[r2SCAN ΔSCF on r2SCAN+rVV10 geometries] hydroxylated bixbyite In2O3(111) surface with 3.4 bridging OH groups per nm², surface In atom (bonded to 5 O; 1.5 Å below the adsorbate-free surface's top heavy atom) beside the adsorbed product of the step O-Sn(NMe2)3* + H2O → O-Sn(NMe2)2(OH)* + HNMe2 (earlier: Sn(NMe2)4 binds at O-H and loses NMe2 as HNMe2), at a coverage of 0.56/nm² (remark: its lab check passed, but had no case like this; the product may have lower forms): ΔBE(In 3d5/2) vs. the substrate peak = 0.43 eV, In 3d5/2 core-level shift excluding final-state screening, relative to the same line of the substrate = 0.41 eV, final-state relaxation term in BE(In 3d5/2) − BE(substrate In 3d5/2) = 0.02 eV